Relaxed structures from a DFT study of Ag at the Σ7 (321)[-111] symmetric tilt grain boundary in fcc Ir

They can include metastable forms and reference structures, such as a clean host or a free molecule. Learned potentials proposed many of the starting structures, and made any amorphous part.

A periodic cell (AgIr143), relaxed in r2SCAN with the first 24 atoms held:
144
Lattice="8.8796 -4.1531 0 2.2199 8.3061 0 0 0 25.2326" pbc="T T T"
Ir 6.044 -2.515 0.535
Ir 3.824 1.638 0.535
Ir 1.605 5.791 0.535
Ir 3.997 -0.877 0.887
Ir 1.778 3.276 0.887
Ir 8.437 3.276 0.887
Ir 1.645 0.376 1.403
Ir 8.305 0.376 1.403
Ir 6.084 4.529 1.403
Ir 8.294 -2.226 1.959
Ir 6.074 1.927 1.959
Ir 3.854 6.08 1.959
Ir 4.964 -2.226 23.273
Ir 2.744 1.927 23.273
Ir 9.404 1.927 23.273
Ir 4.974 0.376 23.83
Ir 2.755 4.529 23.83
Ir 9.414 4.529 23.83
Ir 7.328 -0.877 24.346
Ir 5.107 3.276 24.346
Ir 2.888 7.429 24.346
Ir 0.495 1.638 24.697
Ir 7.154 1.638 24.697
Ir 4.934 5.791 24.697
Ir 6.106 -0.738 2.471
Ir 3.885 3.416 2.47
Ir 10.545 3.414 2.469
Ir 3.874 0.736 2.975
Ir 1.655 4.888 2.974
Ir 8.313 4.89 2.973
Ir 1.651 2.224 3.472
Ir 8.31 2.22 3.474
Ir 6.091 6.376 3.471
Ir 1.66 -0.437 3.995
Ir 8.32 -0.435 3.992
Ir 6.099 3.717 3.996
Ir 8.315 -3.106 4.499
Ir 6.093 1.044 4.503
Ir 3.873 5.198 4.503
Ir 6.101 -1.628 5.04
Ir 3.882 2.524 5.04
Ir 10.541 2.531 5.041
Ir 3.879 -0.15 5.544
Ir 1.66 4.003 5.548
Ir 8.317 4.004 5.539
Ir 1.648 1.34 6.033
Ir 8.306 1.34 6.025
Ir 6.084 5.49 6.031
Ir 8.322 -1.315 6.579
Ir 6.104 2.834 6.577
Ir 3.888 6.987 6.578
Ir 6.094 0.174 7.067
Ir 3.874 4.322 7.065
Ir 10.53 4.324 7.055
Ir 6.09 -2.498 7.564
Ir 3.868 1.65 7.568
Ir 1.652 5.805 7.564
Ir 3.861 -1.034 8.101
Ir 1.646 3.132 8.119
Ir 8.315 3.132 8.095
Ir 1.647 0.459 8.614
Ir 8.3 0.472 8.59
Ir 6.09 4.607 8.612
Ir 8.314 -2.215 9.109
Ir 3.881 6.101 9.142
Ir 6.111 1.944 9.153
Ir 6.059 -0.723 9.62
Ir 3.879 3.432 9.642
Ir 10.538 3.442 9.636
Ir 3.857 0.758 10.13
Ir 1.674 4.933 10.111
Ir 8.315 4.922 10.132
Ir 8.343 2.306 10.644
Ir 1.686 2.228 10.652
Ir 6.11 6.385 10.661
Ir 1.684 -0.362 11.223
Ir 6.114 3.779 11.22
Ag 8.363 -0.299 11.287
Ir 8.218 -3.232 11.729
Ir 3.751 5.039 11.736
Ir 5.918 0.872 11.757
Ir 6.145 -1.649 12.076
Ir 3.929 2.53 12.083
Ir 10.599 2.545 12.063
Ir 7.3 2.485 13.137
Ir 9.542 -1.665 13.183
Ir 5.064 6.66 13.154
Ir 2.698 0.869 13.526
Ir 7.109 5.009 13.505
Ir 9.425 0.96 13.636
Ir 5.029 -0.394 14.037
Ir 2.818 3.77 14.036
Ir 9.464 3.757 14.033
Ir 7.269 -1.935 14.567
Ir 5.044 2.21 14.569
Ir 2.816 6.371 14.57
Ir 0.572 0.728 15.107
Ir 7.238 0.727 15.086
Ir 5.011 4.888 15.103
Ir 9.455 -0.752 15.618
Ir 2.801 -0.749 15.603
Ir 7.23 3.412 15.591
Ir 5.021 -2.23 16.093
Ir 2.8 1.922 16.099
Ir 9.452 1.922 16.132
Ir 5.014 0.435 16.625
Ir 2.792 4.584 16.629
Ir 9.447 4.59 16.619
Ir 7.231 -1.05 17.122
Ir 5.01 3.101 17.124
Ir 2.792 7.26 17.125
Ir 0.561 1.624 17.675
Ir 7.22 1.628 17.666
Ir 5.001 5.781 17.668
Ir 2.783 0.149 18.173
Ir 9.442 0.151 18.183
Ir 7.222 4.304 18.168
Ir 5.015 -1.337 18.655
Ir 2.794 2.816 18.659
Ir 9.453 2.819 18.657
Ir 7.215 -2.834 19.203
Ir 4.997 1.32 19.202
Ir 2.778 5.474 19.207
Ir 0.567 -0.169 19.689
Ir 7.226 -0.167 19.688
Ir 5.007 3.986 19.686
Ir 9.447 -1.644 20.196
Ir 7.229 2.511 20.193
Ir 5.008 6.662 20.195
Ir 2.779 1.032 20.731
Ir 9.44 1.034 20.732
Ir 7.22 5.185 20.728
Ir 5.003 -0.449 21.237
Ir 2.784 3.703 21.239
Ir 9.443 3.707 21.243
Ir 7.209 -1.939 21.764
Ir 4.991 2.214 21.764
Ir 2.77 6.368 21.765
Ir 0.551 0.73 22.259
Ir 7.209 0.732 22.259
Ir 4.989 4.883 22.258
Ir 2.781 -0.743 22.764
Ir 9.441 -0.743 22.763
Ir 7.22 3.41 22.762

A periodic cell (AgIr143), relaxed in r2SCAN with the first 24 atoms held:
144
Lattice="8.8796 -4.1531 0 2.2199 8.3061 0 0 0 25.2326" pbc="T T T"
Ir 6.044 -2.515 0.535
Ir 3.824 1.638 0.535
Ir 1.605 5.791 0.535
Ir 3.997 -0.877 0.887
Ir 1.778 3.276 0.887
Ir 8.437 3.276 0.887
Ir 1.645 0.376 1.403
Ir 8.305 0.376 1.403
Ir 6.084 4.529 1.403
Ir 8.294 -2.226 1.959
Ir 6.074 1.927 1.959
Ir 3.854 6.08 1.959
Ir 4.964 -2.226 23.273
Ir 2.744 1.927 23.273
Ir 9.404 1.927 23.273
Ir 4.974 0.376 23.83
Ir 2.755 4.529 23.83
Ir 9.414 4.529 23.83
Ir 7.328 -0.877 24.346
Ir 5.107 3.276 24.346
Ir 2.888 7.429 24.346
Ir 0.495 1.638 24.697
Ir 7.154 1.638 24.697
Ir 4.934 5.791 24.697
Ir 6.106 -0.738 2.469
Ir 3.887 3.412 2.472
Ir 10.547 3.414 2.467
Ir 3.875 0.732 2.975
Ir 1.655 4.886 2.975
Ir 8.316 4.887 2.974
Ir 1.654 2.218 3.471
Ir 8.314 2.22 3.47
Ir 6.095 6.371 3.47
Ir 1.663 -0.446 4.001
Ir 8.325 -0.439 3.994
Ir 6.104 3.713 3.997
Ir 8.319 -3.112 4.502
Ir 6.097 1.039 4.504
Ir 3.88 5.193 4.504
Ir 6.106 -1.634 5.038
Ir 3.888 2.518 5.04
Ir 10.546 2.518 5.036
Ir 1.666 3.995 5.55
Ir 8.324 3.997 5.545
Ir 3.883 -0.152 5.552
Ir 1.653 1.331 6.032
Ir 8.312 1.333 6.026
Ir 6.094 5.484 6.035
Ir 8.33 -1.327 6.573
Ir 6.11 2.828 6.579
Ir 3.891 6.982 6.578
Ir 6.102 0.164 7.062
Ir 3.877 4.317 7.066
Ir 10.537 4.319 7.059
Ir 6.097 -2.514 7.567
Ir 3.872 1.634 7.567
Ir 1.654 5.798 7.563
Ir 3.887 -1.044 8.11
Ir 1.669 3.125 8.112
Ir 8.323 3.121 8.104
Ir 1.659 0.447 8.621
Ir 8.304 0.448 8.604
Ir 6.087 4.596 8.629
Ir 8.335 -2.213 9.132
Ir 6.103 1.937 9.136
Ir 3.891 6.095 9.125
Ir 6.119 -0.732 9.633
Ir 3.883 3.388 9.628
Ir 10.556 3.419 9.637
Ir 3.879 0.73 10.14
Ir 1.606 4.913 10.093
Ir 8.322 4.905 10.132
Ir 1.706 2.245 10.671
Ir 8.33 2.239 10.658
Ir 6.142 6.379 10.65
Ir 1.684 -0.364 11.227
Ir 8.355 -0.379 11.213
Ir 6.143 3.75 11.208
Ir 8.218 -3.239 11.702
Ir 6.01 0.87 11.724
Ag 3.716 5.043 11.793
Ir 6.167 -1.64 12.082
Ir 3.971 2.457 12.088
Ir 10.558 2.57 12.073
Ir 5.129 6.7 13.141
Ir 9.504 -1.636 13.156
Ir 7.298 2.501 13.158
Ir 2.665 0.874 13.526
Ir 9.365 0.882 13.523
Ir 7.114 5.016 13.502
Ir 5.043 -0.363 14.034
Ir 9.459 3.772 14.044
Ir 2.799 3.675 14.105
Ir 2.817 6.362 14.547
Ir 7.253 -1.928 14.574
Ir 5.042 2.225 14.575
Ir 0.558 0.73 15.091
Ir 7.229 0.732 15.093
Ir 4.998 4.899 15.07
Ir 2.789 -0.739 15.607
Ir 9.447 -0.749 15.607
Ir 7.231 3.418 15.597
Ir 5.01 -2.221 16.093
Ir 2.792 1.921 16.121
Ir 9.46 1.931 16.09
Ir 5.005 0.443 16.622
Ir 2.783 4.597 16.622
Ir 9.439 4.593 16.619
Ir 7.223 -1.045 17.127
Ir 5.008 3.121 17.126
Ir 2.788 7.261 17.124
Ir 0.557 1.631 17.669
Ir 7.219 1.636 17.66
Ir 4.995 5.789 17.664
Ir 2.779 0.156 18.17
Ir 9.438 0.157 18.171
Ir 7.217 4.311 18.17
Ir 5.008 -1.331 18.656
Ir 2.79 2.824 18.663
Ir 9.451 2.822 18.653
Ir 7.212 -2.828 19.202
Ir 4.994 1.327 19.202
Ir 2.772 5.48 19.205
Ir 0.565 -0.164 19.686
Ir 7.224 -0.161 19.685
Ir 5.004 3.992 19.688
Ir 9.444 -1.639 20.194
Ir 7.226 2.514 20.191
Ir 5.005 6.663 20.198
Ir 2.778 1.036 20.728
Ir 9.436 1.037 20.729
Ir 7.217 5.189 20.73
Ir 5.002 -0.445 21.236
Ir 2.781 3.707 21.238
Ir 9.441 3.708 21.237
Ir 7.209 -1.937 21.764
Ir 4.989 2.216 21.764
Ir 2.768 6.37 21.766
Ir 0.549 0.732 22.257
Ir 7.208 0.733 22.258
Ir 4.988 4.884 22.259
Ir 2.78 -0.742 22.761
Ir 9.44 -0.741 22.762
Ir 7.22 3.411 22.762

A periodic cell (AgIr143), relaxed in r2SCAN with the first 24 atoms held:
144
Lattice="8.8796 -4.1531 0 2.2199 8.3061 0 0 0 25.2326" pbc="T T T"
Ir 6.044 -2.515 0.535
Ir 3.824 1.638 0.535
Ir 1.605 5.791 0.535
Ir 3.997 -0.877 0.887
Ir 1.778 3.276 0.887
Ir 8.437 3.276 0.887
Ir 1.645 0.376 1.403
Ir 8.305 0.376 1.403
Ir 6.084 4.529 1.403
Ir 8.294 -2.226 1.959
Ir 6.074 1.927 1.959
Ir 3.854 6.08 1.959
Ir 4.964 -2.226 23.273
Ir 2.744 1.927 23.273
Ir 9.404 1.927 23.273
Ir 4.974 0.376 23.83
Ir 2.755 4.529 23.83
Ir 9.414 4.529 23.83
Ir 7.328 -0.877 24.346
Ir 5.107 3.276 24.346
Ir 2.888 7.429 24.346
Ir 0.495 1.638 24.697
Ir 7.154 1.638 24.697
Ir 4.934 5.791 24.697
Ir 6.107 -0.74 2.471
Ir 3.888 3.412 2.472
Ir 10.547 3.415 2.468
Ir 3.878 0.733 2.975
Ir 1.653 4.893 2.977
Ir 8.318 4.888 2.978
Ir 1.656 2.22 3.472
Ir 8.314 2.222 3.468
Ir 6.095 6.373 3.47
Ir 1.669 -0.439 3.998
Ir 8.332 -0.436 3.99
Ir 6.107 3.712 3.996
Ir 8.323 -3.114 4.504
Ir 6.102 1.04 4.507
Ir 3.889 5.192 4.504
Ir 6.112 -1.633 5.042
Ir 3.891 2.518 5.043
Ir 10.551 2.514 5.037
Ir 3.892 -0.157 5.548
Ir 1.671 3.994 5.547
Ir 8.332 3.999 5.547
Ir 1.647 1.334 6.049
Ir 8.315 1.333 6.036
Ir 6.088 5.479 6.035
Ir 8.334 -1.316 6.549
Ir 6.118 2.831 6.581
Ir 3.896 6.984 6.579
Ir 10.548 4.298 7.04
Ir 6.114 0.157 7.071
Ir 3.882 4.318 7.066
Ir 6.072 -2.521 7.561
Ir 3.883 1.641 7.573
Ir 1.659 5.797 7.572
Ir 3.89 -1.031 8.108
Ir 1.696 3.136 8.092
Ir 8.34 3.142 8.115
Ir 1.692 0.427 8.616
Ir 8.318 0.494 8.611
Ir 6.102 4.602 8.622
Ir 3.898 6.092 9.144
Ag 8.331 -2.205 9.194
Ir 6.115 1.947 9.15
Ir 6.074 -0.686 9.648
Ir 3.894 3.425 9.64
Ir 10.561 3.383 9.656
Ir 1.654 4.881 10.142
Ir 3.879 0.748 10.152
Ir 8.291 4.885 10.178
Ir 8.361 2.239 10.662
Ir 1.73 2.251 10.687
Ir 6.132 6.389 10.661
Ir 1.668 -0.358 11.211
Ir 6.124 3.788 11.219
Ir 8.358 -0.322 11.275
Ir 3.77 5.024 11.736
Ir 8.173 -3.326 11.799
Ir 5.977 0.871 11.758
Ir 6.18 -1.636 12.072
Ir 3.956 2.518 12.085
Ir 10.608 2.485 12.093
Ir 9.498 -1.65 13.148
Ir 5.054 6.669 13.145
Ir 7.28 2.515 13.153
Ir 2.665 0.876 13.506
Ir 9.319 0.867 13.518
Ir 7.113 5.039 13.512
Ir 5.019 -0.388 14.018
Ir 2.798 3.768 14.023
Ir 9.458 3.765 14.031
Ir 7.245 -1.935 14.574
Ir 5.026 2.222 14.569
Ir 2.809 6.371 14.581
Ir 0.555 0.735 15.093
Ir 7.211 0.737 15.094
Ir 4.995 4.891 15.087
Ir 2.786 -0.74 15.592
Ir 9.445 -0.742 15.596
Ir 7.225 3.414 15.592
Ir 5.005 -2.223 16.092
Ir 2.786 1.93 16.092
Ir 9.446 1.929 16.094
Ir 4.992 0.439 16.613
Ir 2.775 4.591 16.617
Ir 9.433 4.591 16.62
Ir 7.218 -1.043 17.122
Ir 5 3.11 17.12
Ir 2.779 7.263 17.124
Ir 0.551 1.633 17.662
Ir 7.211 1.634 17.661
Ir 4.992 5.787 17.66
Ir 2.772 0.155 18.167
Ir 9.432 0.154 18.168
Ir 7.212 4.308 18.168
Ir 5.005 -1.332 18.652
Ir 2.785 2.821 18.652
Ir 9.445 2.821 18.654
Ir 7.207 -2.828 19.199
Ir 4.988 1.324 19.198
Ir 2.767 5.477 19.199
Ir 0.559 -0.163 19.685
Ir 7.219 -0.163 19.683
Ir 5 3.99 19.683
Ir 9.441 -1.641 20.191
Ir 7.221 2.513 20.19
Ir 5.002 6.665 20.19
Ir 2.774 1.035 20.727
Ir 9.433 1.035 20.728
Ir 7.213 5.189 20.728
Ir 4.998 -0.446 21.235
Ir 2.779 3.706 21.235
Ir 9.438 3.707 21.236
Ir 7.206 -1.937 21.761
Ir 4.986 2.216 21.761
Ir 2.767 6.368 21.762
Ir 0.547 0.732 22.257
Ir 7.207 0.732 22.257
Ir 4.987 4.885 22.257
Ir 2.779 -0.743 22.76
Ir 9.438 -0.743 22.76
Ir 7.218 3.411 22.761

A periodic cell (AgIr143), relaxed in r2SCAN with the first 24 atoms held:
144
Lattice="8.8796 -4.1531 0 2.2199 8.3061 0 0 0 25.2326" pbc="T T T"
Ir 6.044 -2.515 0.535
Ir 3.824 1.638 0.535
Ir 1.605 5.791 0.535
Ir 3.997 -0.877 0.887
Ir 1.778 3.276 0.887
Ir 8.437 3.276 0.887
Ir 1.645 0.376 1.403
Ir 8.305 0.376 1.403
Ir 6.084 4.529 1.403
Ir 8.294 -2.226 1.959
Ir 6.074 1.927 1.959
Ir 3.854 6.08 1.959
Ir 4.964 -2.226 23.273
Ir 2.744 1.927 23.273
Ir 9.404 1.927 23.273
Ir 4.974 0.376 23.83
Ir 2.755 4.529 23.83
Ir 9.414 4.529 23.83
Ir 7.328 -0.877 24.346
Ir 5.107 3.276 24.346
Ir 2.888 7.429 24.346
Ir 0.495 1.638 24.697
Ir 7.154 1.638 24.697
Ir 4.934 5.791 24.697
Ir 6.112 -0.739 2.471
Ir 3.892 3.413 2.47
Ir 10.55 3.414 2.468
Ir 3.88 0.736 2.976
Ir 1.661 4.883 2.979
Ir 8.322 4.887 2.975
Ir 1.659 2.219 3.467
Ir 8.32 2.219 3.471
Ir 6.1 6.372 3.469
Ir 1.674 -0.44 3.993
Ir 8.331 -0.442 3.995
Ir 6.112 3.712 3.996
Ir 8.331 -3.114 4.506
Ir 6.108 1.038 4.505
Ir 3.889 5.198 4.506
Ir 6.119 -1.634 5.04
Ir 3.9 2.517 5.041
Ir 10.558 2.521 5.034
Ir 3.897 -0.156 5.546
Ir 1.68 4 5.538
Ir 8.338 3.994 5.544
Ir 1.666 1.332 6.034
Ir 8.324 1.331 6.033
Ir 6.116 5.484 6.029
Ir 8.349 -1.322 6.578
Ir 6.125 2.826 6.579
Ir 3.906 6.972 6.567
Ir 6.116 0.162 7.064
Ir 3.894 4.31 7.061
Ir 10.555 4.319 7.064
Ir 6.108 -2.518 7.571
Ir 3.883 1.641 7.586
Ir 1.673 5.796 7.563
Ir 3.902 -1.033 8.106
Ir 1.692 3.126 8.077
Ir 8.345 3.12 8.106
Ir 1.685 0.428 8.591
Ir 8.351 0.438 8.627
Ir 6.123 4.605 8.611
Ir 8.317 -2.22 9.113
Ir 6.135 1.937 9.144
Ir 3.909 6.088 9.127
Ir 6.129 -0.728 9.636
Ir 3.961 3.434 9.626
Ir 10.581 3.437 9.648
Ir 3.925 0.734 10.134
Ir 1.672 4.942 10.105
Ir 8.339 4.901 10.142
Ir 8.363 2.236 10.659
Ir 6.146 6.389 10.659
Ag 1.659 2.253 10.752
Ir 1.686 -0.452 11.186
Ir 8.331 -0.341 11.237
Ir 6.155 3.789 11.213
Ir 6.005 0.874 11.733
Ir 3.773 5.014 11.722
Ir 8.175 -3.316 11.777
Ir 6.172 -1.641 12.085
Ir 3.996 2.508 12.093
Ir 10.604 2.497 12.095
Ir 9.422 -1.645 13.191
Ir 7.271 2.516 13.157
Ir 5.052 6.674 13.154
Ir 2.646 0.896 13.501
Ir 9.309 0.871 13.515
Ir 7.097 5.034 13.509
Ir 5 -0.371 14.019
Ir 2.78 3.757 14.009
Ir 9.446 3.772 14.032
Ir 7.21 -1.934 14.602
Ir 5.02 2.226 14.588
Ir 2.798 6.371 14.576
Ir 0.539 0.732 15.104
Ir 7.201 0.74 15.097
Ir 4.975 4.89 15.087
Ir 2.767 -0.735 15.593
Ir 9.431 -0.733 15.607
Ir 7.214 3.42 15.596
Ir 4.987 -2.217 16.093
Ir 2.773 1.933 16.09
Ir 9.435 1.933 16.098
Ir 4.981 0.445 16.617
Ir 2.761 4.593 16.618
Ir 9.419 4.592 16.629
Ir 7.204 -1.039 17.133
Ir 4.989 3.115 17.126
Ir 2.768 7.262 17.13
Ir 0.541 1.635 17.665
Ir 7.201 1.637 17.665
Ir 4.978 5.789 17.663
Ir 2.762 0.158 18.169
Ir 9.422 0.156 18.174
Ir 7.201 4.312 18.171
Ir 4.994 -1.329 18.656
Ir 2.777 2.823 18.654
Ir 9.436 2.821 18.659
Ir 7.199 -2.827 19.202
Ir 4.98 1.327 19.2
Ir 2.758 5.477 19.202
Ir 0.553 -0.161 19.687
Ir 7.213 -0.16 19.688
Ir 4.992 3.993 19.684
Ir 9.436 -1.639 20.194
Ir 7.215 2.515 20.193
Ir 4.995 6.668 20.191
Ir 2.769 1.037 20.729
Ir 9.427 1.035 20.733
Ir 7.208 5.19 20.73
Ir 4.993 -0.444 21.236
Ir 2.774 3.708 21.237
Ir 9.434 3.708 21.238
Ir 7.203 -1.936 21.763
Ir 4.983 2.217 21.762
Ir 2.763 6.369 21.762
Ir 0.544 0.732 22.259
Ir 7.203 0.732 22.26
Ir 4.983 4.886 22.259
Ir 2.777 -0.742 22.761
Ir 9.436 -0.742 22.763
Ir 7.216 3.412 22.762

A periodic cell (AgIr143), relaxed in r2SCAN with the first 24 atoms held:
144
Lattice="8.8796 -4.1531 0 2.2199 8.3061 0 0 0 25.2326" pbc="T T T"
Ir 6.044 -2.515 0.535
Ir 3.824 1.638 0.535
Ir 1.605 5.791 0.535
Ir 3.997 -0.877 0.887
Ir 1.778 3.276 0.887
Ir 8.437 3.276 0.887
Ir 1.645 0.376 1.403
Ir 8.305 0.376 1.403
Ir 6.084 4.529 1.403
Ir 8.294 -2.226 1.959
Ir 6.074 1.927 1.959
Ir 3.854 6.08 1.959
Ir 4.964 -2.226 23.273
Ir 2.744 1.927 23.273
Ir 9.404 1.927 23.273
Ir 4.974 0.376 23.83
Ir 2.755 4.529 23.83
Ir 9.414 4.529 23.83
Ir 7.328 -0.877 24.346
Ir 5.107 3.276 24.346
Ir 2.888 7.429 24.346
Ir 0.495 1.638 24.697
Ir 7.154 1.638 24.697
Ir 4.934 5.791 24.697
Ir 6.106 -0.741 2.47
Ir 3.887 3.411 2.472
Ir 10.547 3.41 2.478
Ir 3.873 0.73 2.975
Ir 1.655 4.883 2.973
Ir 8.312 4.887 2.976
Ir 1.654 2.217 3.47
Ir 8.31 2.217 3.468
Ir 6.092 6.369 3.472
Ir 1.667 -0.438 3.999
Ir 8.325 -0.442 3.998
Ir 6.105 3.709 3.997
Ir 8.319 -3.113 4.502
Ir 6.098 1.037 4.503
Ir 3.881 5.189 4.504
Ir 6.106 -1.64 5.04
Ir 3.888 2.515 5.042
Ir 10.548 2.517 5.026
Ir 1.665 3.991 5.55
Ir 8.324 3.99 5.549
Ir 3.892 -0.16 5.552
Ir 1.652 1.324 6.038
Ir 8.311 1.327 6.034
Ir 6.093 5.476 6.034
Ir 8.332 -1.33 6.576
Ir 6.112 2.819 6.58
Ir 3.891 6.97 6.578
Ir 6.092 0.149 7.067
Ir 3.866 4.312 7.074
Ir 10.536 4.307 7.066
Ir 1.652 5.801 7.539
Ir 6.096 -2.52 7.571
Ir 3.876 1.633 7.573
Ir 3.879 -1.047 8.11
Ir 1.67 3.091 8.087
Ir 8.331 3.103 8.117
Ir 1.654 0.431 8.614
Ir 8.287 0.437 8.599
Ir 6.099 4.589 8.617
Ir 8.336 -2.209 9.142
Ir 6.113 1.927 9.145
Ir 3.905 6.086 9.121
Ir 6.106 -0.737 9.644
Ir 3.932 3.385 9.637
Ir 10.54 3.431 9.638
Ir 3.876 0.733 10.146
Ir 8.319 4.892 10.139
Ag 1.652 4.832 10.195
Ir 1.679 2.155 10.68
Ir 8.312 2.246 10.687
Ir 6.121 6.367 10.666
Ir 1.68 -0.42 11.206
Ir 8.297 -0.416 11.231
Ir 6.132 3.762 11.211
Ir 8.215 -3.255 11.72
Ir 5.985 0.884 11.729
Ir 3.811 5.07 11.763
Ir 6.151 -1.638 12.084
Ir 3.939 2.529 12.08
Ir 10.586 2.546 12.1
Ir 9.51 -1.635 13.154
Ir 7.279 2.52 13.165
Ir 5.084 6.68 13.166
Ir 2.675 0.885 13.513
Ir 9.319 0.876 13.488
Ir 7.114 5.036 13.516
Ir 5.028 -0.364 14.031
Ir 2.802 3.79 14.02
Ir 9.459 3.78 14.039
Ir 7.256 -1.918 14.574
Ir 5.029 2.235 14.575
Ir 2.825 6.387 14.579
Ir 0.558 0.747 15.09
Ir 7.219 0.748 15.096
Ir 5 4.901 15.097
Ir 2.791 -0.724 15.601
Ir 9.45 -0.722 15.593
Ir 7.234 3.425 15.601
Ir 5.012 -2.212 16.094
Ir 2.789 1.941 16.092
Ir 9.455 1.939 16.088
Ir 4.999 0.451 16.62
Ir 2.778 4.6 16.618
Ir 9.44 4.605 16.62
Ir 7.223 -1.032 17.126
Ir 5.004 3.121 17.124
Ir 2.784 7.274 17.124
Ir 0.554 1.644 17.662
Ir 7.216 1.642 17.665
Ir 4.995 5.796 17.666
Ir 2.777 0.165 18.171
Ir 9.436 0.164 18.17
Ir 7.216 4.317 18.171
Ir 5.008 -1.323 18.654
Ir 2.787 2.829 18.652
Ir 9.449 2.83 18.653
Ir 7.211 -2.82 19.202
Ir 4.991 1.333 19.202
Ir 2.771 5.485 19.2
Ir 0.563 -0.155 19.684
Ir 7.223 -0.156 19.684
Ir 5.002 3.997 19.685
Ir 9.444 -1.634 20.192
Ir 7.224 2.519 20.193
Ir 5.004 6.672 20.192
Ir 2.776 1.041 20.729
Ir 9.436 1.041 20.728
Ir 7.216 5.194 20.729
Ir 5 -0.441 21.236
Ir 2.78 3.712 21.236
Ir 9.44 3.712 21.235
Ir 7.208 -1.933 21.763
Ir 4.988 2.22 21.762
Ir 2.768 6.373 21.762
Ir 0.548 0.735 22.258
Ir 7.208 0.735 22.258
Ir 4.988 4.889 22.257
Ir 2.779 -0.74 22.762
Ir 9.439 -0.74 22.761
Ir 7.219 3.414 22.762

A periodic cell (AgIr143), relaxed in r2SCAN with the first 24 atoms held:
144
Lattice="8.8796 -4.1531 0 2.2199 8.3061 0 0 0 25.2326" pbc="T T T"
Ir 6.044 -2.515 0.535
Ir 3.824 1.638 0.535
Ir 1.605 5.791 0.535
Ir 3.997 -0.877 0.887
Ir 1.778 3.276 0.887
Ir 8.437 3.276 0.887
Ir 1.645 0.376 1.403
Ir 8.305 0.376 1.403
Ir 6.084 4.529 1.403
Ir 8.294 -2.226 1.959
Ir 6.074 1.927 1.959
Ir 3.854 6.08 1.959
Ir 4.964 -2.226 23.273
Ir 2.744 1.927 23.273
Ir 9.404 1.927 23.273
Ir 4.974 0.376 23.83
Ir 2.755 4.529 23.83
Ir 9.414 4.529 23.83
Ir 7.328 -0.877 24.346
Ir 5.107 3.276 24.346
Ir 2.888 7.429 24.346
Ir 0.495 1.638 24.697
Ir 7.154 1.638 24.697
Ir 4.934 5.791 24.697
Ir 6.109 -0.742 2.47
Ir 3.89 3.411 2.47
Ir 10.549 3.412 2.47
Ir 3.878 0.73 2.975
Ir 1.66 4.885 2.973
Ir 8.321 4.885 2.975
Ir 1.657 2.214 3.469
Ir 8.316 2.216 3.47
Ir 6.098 6.37 3.47
Ir 1.672 -0.447 3.993
Ir 8.33 -0.443 3.988
Ir 6.111 3.71 3.995
Ir 8.325 -3.122 4.509
Ir 6.105 1.035 4.501
Ir 3.885 5.188 4.502
Ir 6.114 -1.639 5.039
Ir 3.892 2.512 5.038
Ir 10.554 2.513 5.035
Ir 3.891 -0.163 5.549
Ir 1.673 3.988 5.539
Ir 8.331 3.989 5.542
Ir 1.661 1.331 6.032
Ir 8.321 1.323 6.032
Ir 6.099 5.478 6.03
Ir 8.339 -1.33 6.566
Ir 6.121 2.821 6.573
Ir 3.9 6.973 6.579
Ir 6.108 0.154 7.058
Ir 3.888 4.309 7.06
Ir 10.546 4.308 7.057
Ir 6.101 -2.522 7.564
Ir 3.895 1.632 7.568
Ir 1.665 5.784 7.561
Ir 3.896 -1.048 8.107
Ir 1.68 3.112 8.102
Ir 8.335 3.109 8.11
Ir 1.676 0.437 8.609
Ir 8.334 0.442 8.611
Ir 6.113 4.594 8.605
Ir 8.333 -2.222 9.103
Ir 6.114 1.92 9.128
Ir 3.886 6.088 9.155
Ir 6.119 -0.741 9.632
Ir 3.903 3.414 9.627
Ir 10.549 3.431 9.595
Ir 3.895 0.741 10.135
Ir 1.685 4.881 10.097
Ir 8.346 4.879 10.138
Ir 8.313 2.199 10.649
Ir 1.688 2.227 10.664
Ir 6.136 6.367 10.666
Ir 1.755 -0.352 11.196
Ir 8.37 -0.392 11.219
Ir 6.149 3.762 11.207
Ir 8.286 -3.135 11.604
Ir 6 0.87 11.728
Ir 3.851 5.02 11.707
Ir 6.171 -1.647 12.08
Ir 3.951 2.509 12.079
Ag 10.663 2.537 12.129
Ir 9.522 -1.634 13.178
Ir 7.28 2.52 13.161
Ir 5.046 6.674 13.163
Ir 2.671 0.882 13.519
Ir 9.277 0.873 13.53
Ir 7.104 5.038 13.513
Ir 5.019 -0.376 14.024
Ir 2.8 3.802 14.011
Ir 9.426 3.784 14.104
Ir 7.248 -1.921 14.573
Ir 5.014 2.231 14.577
Ir 2.816 6.378 14.642
Ir 0.542 0.735 15.088
Ir 7.202 0.743 15.093
Ir 4.992 4.897 15.1
Ir 2.785 -0.725 15.604
Ir 9.441 -0.729 15.603
Ir 7.21 3.428 15.603
Ir 5.002 -2.211 16.095
Ir 2.781 1.943 16.1
Ir 9.444 1.937 16.093
Ir 4.992 0.45 16.621
Ir 2.772 4.596 16.631
Ir 9.429 4.606 16.632
Ir 7.215 -1.03 17.13
Ir 4.994 3.118 17.133
Ir 2.779 7.276 17.143
Ir 0.548 1.645 17.665
Ir 7.208 1.642 17.667
Ir 4.99 5.795 17.669
Ir 2.767 0.166 18.177
Ir 9.428 0.165 18.176
Ir 7.209 4.316 18.174
Ir 5.003 -1.323 18.656
Ir 2.779 2.828 18.661
Ir 9.441 2.83 18.664
Ir 7.205 -2.822 19.203
Ir 4.983 1.331 19.202
Ir 2.766 5.484 19.206
Ir 0.557 -0.157 19.693
Ir 7.218 -0.157 19.688
Ir 4.998 3.995 19.689
Ir 9.438 -1.637 20.196
Ir 7.219 2.518 20.195
Ir 5.001 6.672 20.195
Ir 2.772 1.038 20.734
Ir 9.432 1.04 20.731
Ir 7.213 5.194 20.73
Ir 4.997 -0.443 21.238
Ir 2.777 3.71 21.239
Ir 9.438 3.713 21.24
Ir 7.205 -1.932 21.767
Ir 4.986 2.218 21.764
Ir 2.766 6.371 21.765
Ir 0.546 0.735 22.262
Ir 7.206 0.735 22.259
Ir 4.986 4.887 22.258
Ir 2.778 -0.741 22.764
Ir 9.438 -0.74 22.763
Ir 7.217 3.413 22.763
